Calculated properties

Within DFT-PBEsol, diffusion of the pair of substitutional W and a vacancy on Ni sites in bulk MnP-type NiSi (remark: not checked against measurements) is found to have a migration energy (Em) of 2.03 eV.
diffusion of the pair of substitutional S and a vacancy on Sc sites along the Σ5 (310)[001] symmetric tilt grain boundary in L12 Al3Sc was studied in DFT-PBEsol (remark: not checked against measurements; a path might leave an antisite behind; a lower path may exist), where its energy barrier to migration along [1-30] equals 3.59 eV.
Within DFT-r2SCAN, Zn interstitial migration in NiSi2 (No. 225) (remark: not checked against measurements) is found to have a migration barrier in all three dimensions of 1.16 eV and a solution energy at the highest saddle point, relative to bulk Zn of 5.00 eV.
Cr interstitial migration in MoN (No. 62) (b < c < a) was studied in optB86b-vdW on r²SCAN geometries (remark: not checked against measurements; the perfect host can distort, which makes this less sure), where its activation energy for migration in the [010] direction equals 3.81 eV, its upper limit of the migration energy within the (001) plane equals 3.92 eV, its upper-bound activation energy for migration in three dimensions equals 4.13 eV and its solution energy at the highest saddle point, relative to bulk Cr equals 7.87 eV.
diffusion of the N vacancy along the Σ5 (001) twist grain boundary in rock-salt TiN was studied in DFT-PBEsol (remark: not checked against measurements), where its energy barrier to migration along [310] equals 1.81 eV, its energy barrier to migration along [-130] equals 1.81 eV, its minimum migration barrier over directions, relative to the bulk value equals -1.91 eV and its migration barrier in the easiest direction minus the bulk's, plus the segregation energy equals -2.96 eV.
diffusion of the pair of substitutional Cl and a vacancy on Si sites in bulk C11b MoSi2 was studied in DFT-r2SCAN (remark: not checked against measurements), where its migration energy (Em) equals 1.52 eV.
Within DFT-PBEsol, diffusion of the pair of substitutional Zr and a vacancy on Si sites along the (114)[1-10] symmetric tilt grain boundary in C11b WSi2 (remark: not checked against measurements) is found to have an energy barrier to migration along [1-10] of 3.68 eV, an energy barrier to migration along [22-1] of 5.68 eV and a minimum migration barrier over directions, relative to the bulk value of 1.96 eV.
diffusion of the interstitial N along the coincidence interface of C54 TiSi2(001) with Ti-terminated TiN(111) (7 surface cells matched to 19, twisted by 4.2°, TiN under -3.1% and -3.6% strain, shortest axis taken as a and longest as c) was studied in DFT-PBEsol (remark: the same calculation in r2SCAN missed its lab check; an idealized interface; not relaxed in its magnetic state; the interface was relaxed in a higher electronic state), where its energy barrier to migration along [110] equals 1.86 eV, its migration barrier in the plane, perpendicular to [110] equals 1.86 eV, its minimum migration barrier over directions, relative to the bulk value equals 1.05 eV and its migration barrier in the easiest direction minus the bulk's, plus the segregation energy equals -1.40 eV.
S migration by the vacancy mechanism in wurtzite ZnO (P63mc) (path: the lowest for long-range travel within one plane, on O's site, paired with a vacancy of O, charge +2) was studied in DFT-HSE06 (remark: not checked against measurements), where its barrier height for migration equals 1.62 eV.
Within PBEsol on r²SCAN geometries, Ti interstitial migration in AlV2C (No. 194) (remark: not checked against measurements) is found to have a migration energy in the (001) plane of 1.17 eV, an upper-bound activation energy for migration in three dimensions of 3.99 eV, a solution energy at the highest saddle point, relative to bulk Ti of 4.89 eV, a true interstitial energy above the ground-state configuration on a host lattice site of 0.67 eV and a migration barrier for purely interstitial diffusion, without occupying a host lattice site of 0.71 eV.
Within optB86b-vdW on r²SCAN geometries, Na interstitial migration in Mo2C (No. 60) (setting with a shortest and b longest) (remark: not checked against measurements) is found to have an activation energy for migration in the [001] direction of 0.84 eV, a migration barrier in all three dimensions of 2.26 eV and a solution energy at the highest saddle point, relative to bulk Na of 7.26 eV.
Within DFT-r2SCAN, Ga diffusion by exchange with a vacancy in AlTiN2 (No. 141) (alloy with ordered site occupancy, diffusing atom at a N lattice site, forming a pair with a missing N atom) (remark: not checked against measurements; activation energies built on it missed their lab check) is found to have a migration barrier in all three dimensions of 3.95 eV and a highest saddle-point energy for solute jumps, relative to the most stable solute–vacancy pair of 1.00 eV.
Within PBEsol on r²SCAN geometries, Rh interstitial migration in Ta2C (No. 164) (remark: not checked against measurements) is found to have a migration energy in the (001) plane of 3.50 eV, an upper-bound activation energy for migration in three dimensions of 3.79 eV and a solution energy at the highest saddle point, relative to bulk Rh of 8.42 eV.
Within DFT-r2SCAN, Nb diffusion by exchange with a vacancy in TiB2 (No. 191) (replacing titanium, with a titanium-site vacancy as its partner) (remark: not checked against measurements; activation energies built on it missed their lab check) is found to have a migration energy in the (001) plane of 7.35 eV, an upper-bound activation energy for migration in three dimensions of 10.63 eV and a highest saddle-point energy for solute jumps, relative to the most stable solute–vacancy pair of 7.35 eV.
Hf diffusion by exchange with a vacancy in Nb2N (No. 162) (replacing niobium, with a niobium-site vacancy as its partner) was studied in RPBE on r²SCAN geometries (remark: not checked against measurements; activation energies built on it missed their lab check), where its migration energy in the (001) plane equals 3.00 eV, its upper-bound activation energy for migration in three dimensions equals 3.58 eV and its highest saddle-point energy for solute jumps, relative to the most stable solute–vacancy pair equals 2.84 eV.
Diffusion of C-site N via C vacancies in C (No. 227) (path: the lowest for long-range travel, charge -1) was studied in DFT-PBEsol (remark: a change of spin could lower the barrier), where its barrier height for migration equals 6.22 eV.
Ga interstitial migration in TaTiN2 (No. 141) (chemically ordered alloy) was studied in RPBE on r²SCAN geometries (remark: not checked against measurements), where its activation energy for migration in the [010] direction equals 1.39 eV, its migration barrier in all three dimensions equals 1.68 eV, its solution energy at the highest saddle point, relative to bulk Ga equals 10.25 eV, its true interstitial energy above the ground-state configuration on a host lattice site equals 1.25 eV and its migration barrier for purely interstitial diffusion, without occupying a host lattice site equals 0.14 eV.
Ta migration by the interstitial mechanism in RuSi (Pm-3m) was studied in DFT-r2SCAN (remark: not checked against measurements; a lower path may be missing), where its migration barrier in all three dimensions equals 2.73 eV, its solution energy at the highest saddle point, relative to bulk Ta equals 9.77 eV and its migration barrier for purely interstitial diffusion, without occupying a host lattice site equals 1.25 eV.
Within RPBE on r²SCAN geometries, Fe migration by the interstitial mechanism in Ti2CN (I41/amd) (an ordered alloy) (remark: not checked against measurements) is found to have an activation energy for migration in the [100] direction of 0.30 eV, a migration barrier in all three dimensions of 0.97 eV and a solution energy at the highest saddle point, relative to bulk Fe of 6.11 eV.
Within PBEsol on r²SCAN geometries, Cd migration by the vacancy mechanism in HfC (Fm-3m) (on C's site, paired with a vacancy of C) (remark: not checked against measurements; activation energies built on it missed their lab check) is found to have a migration barrier in all three dimensions of 3.70 eV and a highest saddle-point energy for solute jumps, relative to the most stable solute–vacancy pair of 2.40 eV.
Within optB86b-vdW on r²SCAN geometries, Si migration by the interstitial mechanism in Ta2AlC (P63/mmc) (remark: not checked against measurements) is found to have a migration energy in the (001) plane of 0.38 eV, an upper-bound activation energy for migration in three dimensions of 7.14 eV and a solution energy at the highest saddle point, relative to bulk Si of 2.17 eV.
Within RPBE on r²SCAN geometries, K diffusion by exchange with a vacancy in IrSi (No. 62) (substitutional on the Si site, paired with a Si vacancy, b < a < c setting) (remark: not checked against measurements; the whole cell distorts, so it may depend on the cell's size; an upper bound; activation energies built on it missed their lab check) is found to have an activation energy for migration in the [010] direction of 2.39 eV, an upper-bound activation energy for migration in three dimensions of 3.01 eV and a highest saddle-point energy for solute jumps, relative to the most stable solute–vacancy pair of 1.06 eV.
Pt diffusion by exchange with a vacancy in TiSi (No. 62) (Ti-site substitution plus Ti vacancy, b < c < a cell convention) was studied in DFT-r2SCAN (remark: not checked against measurements; activation energies built on it missed their lab check), where its activation energy for migration in the [010] direction equals 3.31 eV, its upper-bound activation energy for migration in three dimensions equals 3.76 eV and its highest saddle-point energy for solute jumps, relative to the most stable solute–vacancy pair equals 1.28 eV.
Within DFT-r2SCAN, diffusion of the interstitial N along the coincidence interface of Al3Sc(111) with Ti(0001) (1:4 lattice match, 0° rotation, strains of -1.6% and -1.6% in Ti) (remark: this method missed its lab check; an idealized interface; the defect probably lies lower away from the interface) is found to have an energy barrier to migration along [10-1] of 0.73 eV, an energy barrier to migration along [-12-1] of 0.73 eV, a minimum migration barrier over directions, relative to the bulk value of -0.33 eV and a migration barrier in the easiest direction minus the bulk's, plus the segregation energy of -2.04 eV.